Simulation summary

crystal  symmetry  theory  result  experimental value
Zr<sub>5</sub>Be  R32  DFT (PBE)  crystallographic density D<sub>x</sub> 6.091 g cm⁻³; mean NN distance 2.995 Å; lattice parameter along the a axis 5.499 Å; unit-cell edge length c 14.53 Å; average bond length from Be to its 12 closest atoms 3.070 Å; average bond length from Zr to its 12 closest atoms 3.135 Å  -
SrPbSi<sub>2</sub>O<sub>6</sub>  P4/mmm  DFT (PBEsol)  crystallographic density D<sub>x</sub> 7.391 g cm⁻³; mean NN distance 1.995 Å; lattice parameter along the a axis 5.214 Å; unit-cell edge length c 3.694 Å; average bond length from Si to its 6 closest atoms 1.845 Å  -
Na<sub>2</sub>Li<sub>2</sub>TaNb<sub>3</sub>O<sub>12</sub>  R3  DFT (LDA)  crystallographic density D<sub>x</sub> 5.400 g cm⁻³; mean NN distance 1.951 Å; lattice parameter along the a axis 5.267 Å; unit-cell edge length c 27.32 Å; average bond length from Nb to its 6 closest atoms 1.979 Å; average bond length from Ta to its 6 closest atoms 1.978 Å  -
InW  Pm-3m  DFT (PBE)  crystallographic density D<sub>x</sub> 13.53 g cm⁻³; mean NN distance 2.877 Å; average bond length from W to its 8 closest atoms 2.877 Å; average bond length from In to its 8 closest atoms 2.877 Å  -
SnPbGe<sub>2</sub>Se<sub>4</sub>  Pm  rVV10  crystallographic density D<sub>x</sub> 5.989 g cm⁻³; mean NN distance 2.727 Å; lattice parameter along the a axis 4.523 Å; lattice constant b 4.141 Å; unit-cell edge length c 11.65 Å; cell angle beta (conventional cell) 90.41 deg  -
La<sub>2</sub>PdPt<sub>3</sub>Ga<sub>3</sub>Al<sub>3</sub>  P3m1  DFT (PBEsol)  crystallographic density D<sub>x</sub> 9.614 g cm⁻³; mean NN distance 2.692 Å; lattice parameter along the a axis 5.457 Å; unit-cell edge length c 8.435 Å; average bond length from Pd to its 6 closest atoms 2.634 Å; average bond length from Pt to its 6 closest atoms 2.632 Å  -
Na<sub>2</sub>MgMn<sub>3</sub>O<sub>8</sub>  R-3m  DFT (PBE)  crystallographic density D<sub>x</sub> 3.863 g cm⁻³; mean NN distance 1.972 Å; lattice parameter along the a axis 5.934 Å; unit-cell edge length c 15.36 Å; average bond length from Na to its 3 closest atoms 2.137 Å  -
Sc3InGa2Al2O12  R3  DFT (PBE)  crystallographic density D<sub>x</sub> 4.940 g cm⁻³; mean NN distance 1.960 Å; lattice parameter along the a axis 5.194 Å; unit-cell edge length c 27.41 Å; average bond length from In to its 6 closest atoms 2.203 Å; average bond length from Sc to its 6 closest atoms 2.138 Å  -
HfZr<sub>3</sub>TiN<sub>5</sub>  Imm2  DFT (PBEsol)  crystallographic density D<sub>x</sub> 8.405 g cm⁻³; mean NN distance 2.212 Å; lattice parameter along the a axis 3.163 Å; lattice constant b 4.488 Å; unit-cell edge length c 15.87 Å; average bond length from Zr to its 6 closest atoms 2.262 Å  -
ordered Cs<sub>0.75</sub>Rb<sub>0.25</sub>O  C2  DFT (PBEsol)  crystallographic density D<sub>x</sub> 4.638 g cm⁻³; mean NN distance 2.186 Å; lattice parameter along the a axis 7.584 Å; lattice constant b 7.347 Å; unit-cell edge length c 7.585 Å; cell angle beta (conventional cell) 111.8 deg  -
FeMo  Pm-3m  DFT (PBE)  crystallographic density D<sub>x</sub> 9.217 g cm⁻³; mean NN distance 2.609 Å; average bond length from Mo to its 8 closest atoms 2.609 Å; average bond length from Fe to its 8 closest atoms 2.609 Å  FeMo (P42/mnm): density 9 g/cm³
ordered Cd<sub>0.5</sub>Hg<sub>0.5</sub>Te  P-4m2  DFT (PBE)  crystallographic density D<sub>x</sub> 6.447 g cm⁻³; mean NN distance 2.872 Å; average bond length from Cd to its 4 closest atoms 2.869 Å; average bond length from Hg to its 4 closest atoms 2.881 Å  -
hexagonal Laves phase NbCr<sub>2</sub>  -  DFT (PBEsol)  crystallographic density D<sub>x</sub> 8.052 g cm⁻³; mean NN distance 2.540 Å; lattice parameter along the a axis 4.844 Å; unit-cell edge length c 7.994 Å; average bond length from Nb to its 16 closest atoms 2.880 Å  density 7.6 g/cm³ (C14), a = 4.92, c = 8.11 Å (MgZn2 type)
NaLiTaNbO<sub>6</sub>  C2  DFT (PBE)  crystallographic density D<sub>x</sub> 4.964 g cm⁻³; mean NN distance 2.004 Å; lattice parameter along the a axis 5.179 Å; lattice constant b 9.744 Å; unit-cell edge length c 5.373 Å; cell angle beta (conventional cell) 99.45 deg  -
W<sub>2</sub>MoSi<sub>3</sub>Ge<sub>3</sub>  C2  DFT (PBEsol)  crystallographic density D<sub>x</sub> 10.04 g cm⁻³; mean NN distance 2.598 Å; lattice parameter along the a axis 4.677 Å; lattice constant b 8.108 Å; unit-cell edge length c 6.684 Å; cell angle beta (conventional cell) 90.05 deg  -
TaW2MoS8  P1  PBE+D3(BJ)  crystallographic density D<sub>x</sub> 7.142 g cm⁻³; mean NN distance 2.408 Å; lattice parameter along the a axis 5.543 Å; lattice constant b 6.402 Å; unit-cell edge length c 6.967 Å; average bond length from W to its 6 closest atoms 2.407 Å  -
ordered Sn<sub>0.375</sub>Si<sub>0.625</sub>  P-43m  DFT (PBE)  crystallographic density D<sub>x</sub> 3.992 g cm⁻³; mean NN distance 2.492 Å; lattice parameter along the a axis 5.911 Å; average bond length from Si to its 4 closest atoms 2.534 Å; average bond length from Sn to its 4 closest atoms 2.609 Å  -
ordered Si<sub>0.25</sub>Ge<sub>0.75</sub>  P-4m2  DFT (r2SCAN)  crystallographic density D<sub>x</sub> 4.635 g cm⁻³; mean NN distance 2.419 Å; average bond length from Si to its 4 closest atoms 2.409 Å; average bond length from Ge to its 4 closest atoms 2.434 Å  -
ordered AlP<sub>0.5</sub>Sb<sub>0.5</sub>  Cm  DFT (PBE)  crystallographic density D<sub>x</sub> 3.423 g cm⁻³; mean NN distance 2.464 Å; lattice parameter along the a axis 13.69 Å; lattice constant b 4.141 Å; unit-cell edge length c 7.186 Å; cell angle beta (conventional cell) 100.1 deg  -
Ta<sub>3</sub>NbAs<sub>6</sub>P<sub>2</sub>  Cm  DFT (PBE)  crystallographic density D<sub>x</sub> 8.903 g cm⁻³; mean NN distance 2.588 Å; lattice parameter along the a axis 9.300 Å; lattice constant b 3.379 Å; unit-cell edge length c 13.73 Å; cell angle beta (conventional cell) 97.26 deg  -
Sc3AlInN5  Imm2  DFT (PBEsol)  crystallographic density D<sub>x</sub> 5.255 g cm⁻³; mean NN distance 2.164 Å; lattice parameter along the a axis 3.139 Å; lattice constant b 4.475 Å; unit-cell edge length c 15.60 Å; average bond length from In to its 6 closest atoms 2.260 Å  -
KNaNb<sub>2</sub>O<sub>6</sub> (KNN)  P4/mmm  DFT (PBEsol)  crystallographic density D<sub>x</sub> 4.580 g cm⁻³; mean NN distance 2.146 Å; lattice parameter along the a axis 5.608 Å; unit-cell edge length c 3.964 Å; average bond length from Na to its 8 closest atoms 2.793 Å; average bond length from K to its 8 closest atoms 2.809 Å  Na0.5K0.5NbO3 (alloy, Amm2): density 4.46 g/cm³ (ceramic, hot pressed, 98.9% dense)
TaNb<sub>4</sub>VN<sub>6</sub>  Amm2  DFT (r2SCAN)  crystallographic density D<sub>x</sub> 9.205 g cm⁻³; mean NN distance 2.170 Å; lattice parameter along the a axis 5.526 Å; lattice constant b 8.820 Å; unit-cell edge length c 5.090 Å; average bond length from Nb to its 6 closest atoms 2.196 Å  -
V<sub>2</sub>AlGaO<sub>6</sub>  R3  DFT (PBEsol)  crystallographic density D<sub>x</sub> 5.143 g cm⁻³; mean NN distance 1.905 Å; lattice parameter along the a axis 4.907 Å; unit-cell edge length c 13.69 Å; average bond length from Al to its 6 closest atoms 1.921 Å; average bond length from Ga to its 6 closest atoms 2.002 Å  -
ordered Sn<sub>0.375</sub>Si<sub>0.25</sub>Ge<sub>0.375</sub>  Cm  DFT (r2SCAN)  crystallographic density D<sub>x</sub> 4.936 g cm⁻³; mean NN distance 2.506 Å; lattice parameter along the a axis 15.71 Å; lattice constant b 4.177 Å; unit-cell edge length c 7.282 Å; cell angle beta (conventional cell) 117.4 deg  -
SrPbHfTiO6  I-4  DFT (PBE)  crystallographic density D<sub>x</sub> 7.775 g cm⁻³; mean NN distance 2.130 Å; lattice parameter along the a axis 5.690 Å; unit-cell edge length c 8.142 Å; average bond length from Sr to its 12 closest atoms 2.862 Å; average bond length from Pb to its 12 closest atoms 2.863 Å  -
Hf<sub>3</sub>S<sub>3</sub>Te<sub>2</sub>Se  P31m  PBE+D3(BJ)  crystallographic density D<sub>x</sub> 7.244 g cm⁻³; mean NN distance 2.622 Å; lattice parameter along the a axis 6.431 Å; unit-cell edge length c 6.181 Å; average bond length from Se to its 3 closest atoms 2.674 Å; average bond length from Te to its 3 closest atoms 2.878 Å  -
AlBN2  Cm  DFT (PBEsol)  crystallographic density D<sub>x</sub> 3.425 g cm⁻³; mean NN distance 1.655 Å; lattice parameter along the a axis 4.947 Å; lattice constant b 8.535 Å; unit-cell edge length c 4.533 Å; cell angle beta (conventional cell) 90.06 deg  -
BaLaFe<sub>2</sub>O<sub>6</sub>  Fm-3m  DFT (LDA)  crystallographic density D<sub>x</sub> 7.305 g cm⁻³; mean NN distance 2.059 Å; lattice parameter along the a axis 7.606 Å; average bond length from Ba to its 12 closest atoms 2.689 Å; average bond length from La to its 12 closest atoms 2.689 Å  -
MgCd2Zn3O6  C2  DFT (PBE)  crystallographic density D<sub>x</sub> 5.482 g cm⁻³; mean NN distance 2.032 Å; lattice parameter along the a axis 10.67 Å; lattice constant b 4.787 Å; unit-cell edge length c 6.759 Å; cell angle beta (conventional cell) 108.2 deg  -
L12 AgAu<sub>3</sub>  Pm-3m  DFT (PBE)  crystallographic density D<sub>x</sub> 16.28 g cm⁻³; mean NN distance 2.932 Å; lattice parameter along the a axis 4.146 Å; average bond length from Au to its 12 closest atoms 2.932 Å; average bond length from Ag to its 12 closest atoms 2.932 Å  -
CsPbIBr2  P4/mmm  DFT (r2SCAN)  crystallographic density D<sub>x</sub> 4.624 g cm⁻³; mean NN distance 3.262 Å; lattice parameter along the a axis 5.948 Å; unit-cell edge length c 6.362 Å; average bond length from Br to its 2 closest atoms 2.974 Å; average bond length from I to its 2 closest atoms 3.181 Å  -